Compound & Space group & Case & measured & Functional & Remark & Result \\
\hline
PbNb₆O₁₆ & No. 38 & - & - & PBEsol & - & electron effective mass m* 0.54 m₀ \\
CrP₂ & No. 187 & - & - & r2SCAN & - & bulk modulus 147 GPa \\
Sn₃S₂Se₄ & No. 156 & - & - & rev-vdW-DF2 & - & calculated E_gap 0.5 eV \\
Au₄InSn₂Sb & No. 25 & - & - & HSE06 & - & DOS within ~0.2 eV of E_F 0.351 states/eV per atom \\
B2 IrAl & No. 221 & -0.75% biaxial strain in the (111) plane & - & PET-OMat-S (machine-learned potential) & - & E_strain 2.143 meV per atom; average in-plane stress (tensile positive) -3.381 GPa \\
La6CuAuAl6Si4 & P-62m & +1.5% biaxial strain in the (0001) plane & - & SevenNet-0 (machine-learned potential) & - & atomic volume 23 A^3/atom \\
ordered AlP₀.₄As₀.₄Sb₀.₂ & No. 5 & - & - & GFN1-xTB (tight binding) & - & lowest zone-center optical phonon frequency (negative if imaginary) 75.58 cm-1 \\
ordered Cs₀.₅Na₂Li₀.₅Bi & No. 156 & - & - & HSEsol & doubtful: the gap is so narrow that the bands may be crossed or inverted & calculated E_gap 0.1 eV \\
CuNbO₃ & No. 12 & +1.5% uniaxial strain along [001] & - & r2SCAN & - & E_strain 0.557 meV per atom; uniaxial stress σ (positive in tension) 1.198 GPa \\
LiTmNiSn & F-43m & - & - & PET-OMat-S (machine-learned potential) & - & lowest zone-center optical phonon frequency (negative if imaginary) 143.9 cm-1 \\
hexagonal Y₂O₃ & No. 164 & -2% uniaxial strain along [11-20] & unstrained Y2O3 (cubic, Ia-3): band gap 5.6 eV & r2SCAN & - & calculated smallest valence-to-conduction band gap at the same k-point 5.143 eV \\
Rh₈Cu & No. 139 & at 16 GPa & - & MS2 & - & calculated E_gap 0.0 eV \\
MgSc₂Sn₂ & No. 127 & - & - & optPBE-vdW & - & atomic volume 24 A^3/atom \\
NaLa₂TlTe₄ & No. 10 & - & - & PBEsol & - & atomic volume 35 A^3/atom \\
δ-WN & No. 187 & +4.5% uniaxial strain along [0001] & - & optB88-vdW & - & calculated E_gap 0.0 eV \\
C₂₄H₁₆F₄I₂N₂ & No. 2 & +2.4% uniaxial strain along [010] & - & vdW-DF-cx & doubtful & electron effective mass m* 6.55 m₀ \\
MoCo₃Si₂ & No. 123 & - & - & LDA & - & magnetization M 0.0 μ_B/atom \\
ordered Mg₀.₂Hg₀.₈S₀.₆Se₀.₄ & No. 160 & - & - & HSE12 & - & calculated E_gap 0.5 eV \\
Cr2OSBr2 & Pmmn & at 1 GPa & - & PBE0 & - & magnetization M 1.0 μ_B/atom \\
TlVF₈ & No. 38 & +1% uniaxial strain along [001] & - & HSE06 & - & electron effective mass m* 0.55 m₀ \\
LaRhSi2 & Cmcm & +1% uniaxial strain along [010] & - & r2SCAN & - & maximum first-shell Si–neighbour separation r_max 2.502 Å; average lateral strain -0.336 % \\
Zr₂PdAu₃ & No. 99 & - & - & mBEEF & doubtful: it includes the strain energy of another functional's geometry & formation energy from the elements -0.8 eV per atom \\
AgBiSiSe₄ & No. 5 & C2 order & - & r2SCAN & doubtful & hole eff. mass (directional harmonic avg.) 0.930 m₀ \\
ZrNbGe₂ & No. 187 & at 5 GPa & - & HSE06 & - & DOS within ~0.2 eV of E_F 0.378 states/eV per atom; mean Fermi velocity ⟨v_F⟩ 6.938 10⁵ m/s \\